Task: estimate the r²SCAN+rVV10 result for PtSbS (P213).
Answer: volumetric mass density 9.64 g cm⁻³, energy above the convex hull of competing phases 21 meV per atom, energy of cohesion 4.46 eV per atom and Fermi-level density of states 0.41 per eV per atom

Q: What does DFT (PBEsol) give for hexagonal copper germanide (No. 194)?
A: The volumetric mass density is 8.94 g cm⁻³, the energy above the convex hull of competing phases is -12 meV per atom and the Fermi-level density of states is 0.26 per eV per atom.

Task: estimate the DFT (PBEsol) result for orthorhombic IrTi<sub>3</sub>N (No. 63).
Answer: volumetric mass density 8.84 g cm⁻³, energy above the convex hull of competing phases -13 meV per atom and Fermi-level density of states 0.44 per eV per atom

Q: What does DFT (r2SCAN) give for hexagonal MoHfN<sub>2</sub> (No. 194)?
A: The volumetric mass density is 11.61 g cm⁻³, the energy of cohesion is 6.38 eV per atom and the Fermi-level density of states is 0.269 per eV per atom.

Q: What does DFT (r2SCAN) give for kesterite SnBeCu<sub>2</sub>Se<sub>4</sub>?
A: The volumetric mass density is 5.50 g cm⁻³, the energy above the convex hull of competing phases is 19 meV per atom and the energy of cohesion is 3.60 eV per atom.

Q: What does DFT (PBEsol) give for tetragonal Ta<sub>4</sub>N<sub>5</sub> (No. 87)?
A: The volumetric mass density is 13.30 g cm⁻³, the energy above the convex hull of competing phases is 29 meV per atom and the Fermi-level density of states is 0.17 per eV per atom.

Q: What does DFT (r2SCAN) give for orthorhombic niobium monohydride (No. 67)?
A: The volumetric mass density is 7.47 g cm⁻³, the energy above the convex hull of competing phases is 72 meV per atom, the energy of cohesion is 4.59 eV per atom and the Fermi-level density of states is 0.21 per eV per atom.
Experiment gives NbH (phase not stated) a density of 7.6 g/cm³.

Task: estimate the r²SCAN+rVV10 result for tetragonal Zn<sub>2</sub>CdMgS<sub>4</sub> (No. 82).
Answer: volumetric mass density 3.83 g cm⁻³, energy above the convex hull of competing phases 24 meV per atom and energy of cohesion 3.44 eV per atom

Q: What does r²SCAN+U give for triclinic Mo<sub>8</sub>Zr<sub>7</sub>MnO<sub>32</sub> (No. 1)?
A: The volumetric mass density is 6.35 g cm⁻³ and the energy above the convex hull of competing phases is 78 meV per atom.

Task: estimate the DFT (r2SCAN) result for hexagonal AlTa<sub>3</sub>C<sub>2</sub> (No. 194).
Answer: volumetric mass density 12.45 g cm⁻³, energy of cohesion 7.77 eV per atom and Fermi-level density of states 0.072 per eV per atom
In experiments on it, the density is 12.2 g/cm³ (theoretical density from lattice parameters).

Q: What does DFT (r2SCAN) give for cubic AuTcZr<sub>2</sub> (No. 225)?
A: The volumetric mass density is 10.56 g cm⁻³, the energy above the convex hull of competing phases is 114 meV per atom, the energy of cohesion is 5.70 eV per atom and the Fermi-level density of states is 0.82 per eV per atom.

Task: estimate the DFT (r2SCAN) result for hexagonal Pt<sub>5</sub>Sr (No. 191).
Answer: volumetric mass density 15.75 g cm⁻³, energy above the convex hull of competing phases -47 meV per atom, energy of cohesion 5.63 eV per atom and Fermi-level density of states 0.50 per eV per atom
As measured, Pt5Sr (P6/mmm) has a density of 16.14 g/cm³ (Cu5Ca type).

Q: What does r²SCAN+rVV10 give for 1T-vanadium diselenide?
A: The volumetric mass density is 5.63 g cm⁻³, the energy above the convex hull of competing phases is 11 meV per atom, the energy of cohesion is 4.29 eV per atom and the Fermi-level density of states is 0.45 per eV per atom.

Q: What does DFT (r2SCAN) give for Mn2 Sb2 Yb1 (#164)?
A: The volumetric mass density is 6.83 g cm⁻³, the energy above the convex hull of competing phases is -63 meV per atom, the energy of cohesion is 3.34 eV per atom and the Fermi-level density of states is 0.13 per eV per atom.

Task: estimate the DFT (r2SCAN) result for orthorhombic ZnCdSb<sub>2</sub> (No. 19).
Answer: volumetric mass density 6.50 g cm⁻³, energy above the convex hull of competing phases 22 meV per atom and energy of cohesion 1.98 eV per atom

Task: estimate the DFT (r2SCAN) result for tetragonal Co<sub>3</sub>Fe<sub>13</sub> (No. 123).
Answer: volumetric mass density 8.15 g cm⁻³, energy above the convex hull of competing phases 7 meV per atom, energy of cohesion 4.77 eV per atom and Fermi-level density of states 0.45 per eV per atom

Q: What does r²SCAN+rVV10 give for triclinic Bi<sub>16</sub>WMg<sub>7</sub>Ca<sub>16</sub> (No. 1)?
A: The volumetric mass density is 5.87 g cm⁻³, the energy above the convex hull of competing phases is 93 meV per atom and the energy of cohesion is 3.22 eV per atom.

Task: estimate the DFT (r2SCAN) result for PdZrF6 (R-3).
Answer: volumetric mass density 4.20 g cm⁻³, energy above the convex hull of competing phases 40 meV per atom and energy of cohesion 4.90 eV per atom

Task: estimate the DFT (r2SCAN) result for CrNi6Zn (P4/mmm).
Answer: volumetric mass density 8.91 g cm⁻³, energy above the convex hull of competing phases 2 meV per atom, energy of cohesion 4.17 eV per atom and Fermi-level density of states 0.90 per eV per atom

Task: estimate the r²SCAN+rVV10 result for monoclinic AgNaCl<sub>4</sub> (No. 14).
Answer: volumetric mass density 3.13 g cm⁻³, energy above the convex hull of competing phases 17 meV per atom and energy of cohesion 2.61 eV per atom

Task: estimate the DFT (r2SCAN) result for triclinic strontium germanate (No. 2).
Answer: volumetric mass density 4.57 g cm⁻³, energy above the convex hull of competing phases -36 meV per atom and energy of cohesion 5.36 eV per atom
As measured, SrGeO3 (triclinic, P-1) has a density of 4.47 g/cm³ (direct density measurement).

Q: What does r²SCAN+rVV10 give for trigonal Mg<sub>2</sub>BaP<sub>2</sub> (No. 164)?
A: The volumetric mass density is 3.31 g cm⁻³, the energy above the convex hull of competing phases is -120 meV per atom and the energy of cohesion is 3.73 eV per atom.

Q: What does DFT (r2SCAN) give for tetragonal Co<sub>5</sub>Mn<sub>2</sub>SiB<sub>2</sub> (No. 127)?
A: The volumetric mass density is 7.66 g cm⁻³, the energy above the convex hull of competing phases is 14 meV per atom, the energy of cohesion is 5.07 eV per atom and the Fermi-level density of states is 0.41 per eV per atom.

Task: estimate the DFT (r2SCAN) result for Ba2S3 (I41md).
Answer: volumetric mass density 4.22 g cm⁻³, energy above the convex hull of competing phases 49 meV per atom and energy of cohesion 4.50 eV per atom
When it is measured, the density is 4.13 g/cm³ (single crystal, X-ray density, X-ray diffraction).